DFT results

Task: estimate the HSE06 (relaxed in HSE06) result for Cl_O in amorphous Ga-Zn oxide (Ga:Zn = 1:1) (first shell of the O site before the defect is introduced: Ga at 1.79 Å, Zn at 1.90 and 1.95 Å) (remark: a learned potential made the glass; not checked against measurements; one site in one model).
Answer: Fermi level, counted upwards from the conduction band minimum, at which the ion takes two electrons and parts into a neutral O vacancy and a distant ion (charge +1) -0.39 eV

Task: estimate the DFT-r2SCAN result for F on O's site in amorphous In-Ga-Zn oxide (In:Ga:Zn = 1:1:2) (at an O site originally bonded to Zn at 1.97 Å, Zn at 2.07 Å, In at 2.13 Å, In at 2.29 Å) (remark: a learned potential made the glass; not checked against measurements; one site in one model).
Answer: Fermi level, counted upwards from the conduction band minimum, at which the ion takes two electrons and parts into a neutral O vacancy and a distant ion (charge +1) 0.73 eV

Task: estimate the DFT-r2SCAN result for Cl on O's site in amorphous InGaZnO4 of low density (5.53 g/cm³) (at an O site originally bonded to Zn at 2.07 Å, In at 2.09 Å, In at 2.15 Å, Zn at 2.17 Å) (remark: a learned potential made the glass; not checked against measurements; one site in one model; includes a lasting rearrangement of the glass).
Answer: Fermi level, counted upwards from the conduction band minimum, at which the ion takes two electrons and parts into a neutral O vacancy and a distant ion (charge +1) 0.58 eV

Task: estimate the HISS result for the O-site F dopant in amorphous InGaZnO (In/Ga/Zn = 3/1/1) (O site, originally CN = 3 with r(O–In) = 2.03, 2.06, 2.09 Å) (remark: a learned potential made the glass; not checked against measurements; one site in one model).
Answer: Fermi level, counted upwards from the conduction band minimum, at which the ion takes two electrons and parts into a neutral O vacancy and a distant ion (charge +1) 0.44 eV

Q: What does HSE06 (relaxed in HSE06) give for the O-site Cl dopant in amorphous InGaZnO (In/Ga/Zn = 10/1/1) (average over sites) (remark: a learned potential made the glass; not checked against measurements; the sites that gave a value needn't be typical; some of the neutral vacancies are shallow in r2SCAN, and may ionise in a larger cell)?
A: The Fermi level, counted upwards from the conduction band minimum, at which the ion takes two electrons and parts into a neutral O vacancy and a distant ion (charge +1) is 0.56 eV.

Q: What does DFT-r2SCAN give for Cl_O in amorphous Ga-Zn oxide (Ga:Zn = 5:1) (O site, originally CN = 3 with r(O–Ga) = 1.84, 1.92, 1.96 Å) (remark: a learned potential made the glass; not checked against measurements; one site in one model)?
A: The Fermi level, counted upwards from the conduction band minimum, at which the ion takes two electrons and parts into a neutral O vacancy and a distant ion (charge +1) is 0.40 eV.

Q: What does DFT-HSE06 give for F on O's site in amorphous In-Ga oxide (In:Ga = 1:1) (at an O site originally bonded to Ga at 1.84 Å, Ga at 1.84 Å, In at 2.18 Å) (remark: a learned potential made the glass; not checked against measurements; one site in one model; includes a lasting rearrangement of the glass)?
A: The Fermi level, counted upwards from the conduction band minimum, at which the ion takes two electrons and parts into a neutral O vacancy and a distant ion (charge +1) is 0.61 eV.

Q: What does HSE06 (relaxed in HSE06) give for F_O in amorphous In-Ga oxide (In:Ga = 1:2) (first shell of the O site before the defect is introduced: Ga at 1.84 Å, In at 2.11 and 2.19 Å) (remark: a learned potential made the glass; not checked against measurements; one site in one model)?
A: The Fermi level, counted upwards from the conduction band minimum, at which the ion takes two electrons and parts into a neutral O vacancy and a distant ion (charge +1) is 0.26 eV.

Task: estimate the HISS result for F_O in amorphous In-Zn oxide (In:Zn = 1:2) (at an O site with original bond lengths of 1.92, 1.99 and 2.08 Å (Zn–O) and 2.10 Å (In–O)) (remark: a learned potential made the glass; not checked against measurements; one site in one model).
Answer: Fermi level, counted upwards from the conduction band minimum, at which the ion takes two electrons and parts into a neutral O vacancy and a distant ion (charge +1) 0.27 eV

Q: What does HSE06 (relaxed in HSE06) give for F on O's site in amorphous Ga2O3 (at an O site originally bonded to Ga at 1.82 Å, Ga at 1.87 Å, Ga at 2.16 Å) (remark: a learned potential made the glass; not checked against measurements; one site in one model)?
A: The Fermi level, counted upwards from the conduction band minimum, at which the ion takes two electrons and parts into a neutral O vacancy and a distant ion (charge +1) is -0.13 eV.

Task: estimate the DFT-r2SCAN result for the O-site F dopant in amorphous InGaZnO (In/Ga/Zn = 2/1/2) (site: O, original bond lengths: O–Zn 1.93 and 1.93 Å, O–In 2.16 and 2.22 Å) (remark: a learned potential made the glass; not checked against measurements; one site in one model).
Answer: Fermi level, counted upwards from the conduction band minimum, at which the ion takes two electrons and parts into a neutral O vacancy and a distant ion (charge +1) 1.08 eV

Task: estimate the DD-PBE0 result for Cl on O's site in amorphous In-Ga-Zn oxide (In:Ga:Zn = 1:3:6) (at an O site originally bonded to Ga at 1.84 Å, Zn at 1.99 Å, Zn at 2.01 Å, Zn at 2.07 Å) (remark: a learned potential made the glass; not checked against measurements; one site in one model).
Answer: Fermi level, counted upwards from the conduction band minimum, at which the ion takes two electrons and parts into a neutral O vacancy and a distant ion (charge +1) -0.14 eV